Simulation summary

Crystal, Space group, Theory, Result
Y13Ag2, P-1, r2SCAN, Y-4d N(E_F) per eV per Y atom 1.06; Ag-4d N(E_F) per eV per Ag atom 0.078
NbMo₆Cr, Amm2, r2SCAN, Nb-4d N(E_F) per eV per Nb atom 0.30; Mo-4d N(E_F) per eV per Mo atom 0.35; Cr-3d N(E_F) per eV per Cr atom 0.53
La2IrPdP2O2, P-4m2, r2SCAN, La-5d N(E_F) per eV per La atom 0.18; La-4f N(E_F) per eV per La atom 0.050; Ir-5d N(E_F) per eV per Ir atom 1.18; Pd-4d N(E_F) per eV per Pd atom 0.50; P-3p N(E_F) per eV per P atom 0.54; O-2p N(E_F) per eV per O atom 0.030
RhPdAs, F4̄3m, r2SCAN, Rh-4d N(E_F) per eV per Rh atom 0.74; Pd-4d N(E_F) per eV per Pd atom 0.41; As-4s N(E_F) per eV per As atom 0.040; As-4p N(E_F) per eV per As atom 0.46
Y₂CoPtSi₄, Amm2, r2SCAN, Y-4d N(E_F) per eV per Y atom 0.52; Co-3d N(E_F) per eV per Co atom 0.64; Pt-5d N(E_F) per eV per Pt atom 0.17; Si-3p N(E_F) per eV per Si atom 0.23
Ta₃WRu, Cmcm, r2SCAN, Ta-5d N(E_F) per eV per Ta atom 0.23; W-5d N(E_F) per eV per W atom 0.17; Ru-4d N(E_F) per eV per Ru atom 0.19
CrRhPt₂, I4̄m2, r2SCAN, Cr-3d N(E_F) per eV per Cr atom 0.89; Rh-4d N(E_F) per eV per Rh atom 1.30; Pt-5d N(E_F) per eV per Pt atom 0.84
Cr3Rh3S8, P-1, r2SCAN, Cr-3d N(E_F) per eV per Cr atom 0.30; Rh-4d N(E_F) per eV per Rh atom 0.52; S-3p N(E_F) per eV per S atom 0.17
LaY₂Rh₂, Cmcm, r2SCAN, La-5d N(E_F) per eV per La atom 0.65; La-4f N(E_F) per eV per La atom 0.074; Y-4d N(E_F) per eV per Y atom 0.75; Rh-4d N(E_F) per eV per Rh atom 0.19
Zr₅Ge₃P, P6₃/mcm, r2SCAN, Zr-4d N(E_F) per eV per Zr atom 0.56; Ge-4s N(E_F) per eV per Ge atom 0.005; Ge-4p N(E_F) per eV per Ge atom 0.086; P-3p N(E_F) per eV per P atom 0.19
ScRhPtIn, I4̄m2, r2SCAN, Sc-3d N(E_F) per eV per Sc atom 0.34; Rh-4d N(E_F) per eV per Rh atom 0.22; Pt-5d N(E_F) per eV per Pt atom 0.099; In-5s N(E_F) per eV per In atom 0.023; In-5p N(E_F) per eV per In atom 0.26
HfPd2Zn, P4/mmm, r2SCAN, Hf-5d N(E_F) per eV per Hf atom 0.90; Pd-4d N(E_F) per eV per Pd atom 0.27; Zn-3d N(E_F) per eV per Zn atom 0.008